First-principles data

crystal	case	method	remark	result
RuCpEt(CO)2 adsorbed on Ru(0001), with a full layer of H in fcc hollows	molecular adsorption, coverage 0.99 nm⁻²	rev-vdW-DF2	not checked against measurements	E<sub>ad</sub> (negative values indicate attraction to the surface) -0.60 eV
gas-phase reaction BH2(OEt) → BH2(OH) + C2H4	-	transition-state theory on CCSD(T)//PBE0-D3(BJ)	not checked against measurements	log10 k<sub>uni</sub> (s⁻¹) in the high-pressure limit at 200 °C -16.5; log10 k<sub>uni</sub> (s⁻¹) in the high-pressure limit at 300 °C -11.2; log10 k<sub>uni</sub> (s⁻¹) in the high-pressure limit at 400 °C -7.5
fluorinated bixbyite In2O3(111), with 3.4 F per nm²	reaction In* + F* + Si(CH3)3(OCH3)(g) → In(OCH3)* + SiF(CH3)3(g) at a top In atom (originally bonded to 3 O and 3 F), 1.78 nm² cell	ωB97M-V//r²SCAN+rVV10	not checked against measurements	reaction energy ΔE for taking up the ligand -0.50 eV
SiCl<sub>2</sub>F<sub>2</sub>* → SiCl<sub>2</sub>F* + F* on the Si-terminated CoSi<sub>2</sub>(111) surface	-	RPBE//rev-vdW-DF2	-	saddle-point energy with respect to the gaseous reactant 1.53 eV